crystal	method	remark	adatom adsorption energy at the lower step edge, referenced to the isolated atom (negative if bound) [eV]
isolated Pt atom adsorbed at the B-type ledge of Au(111) (triangular microfacet geometry)	RPBE	the same calculation in r2SCAN+rVV10 missed its lab check on metal adatoms; the adatom is metastable, as it's lower once it enters or rearranges the surface	-3.871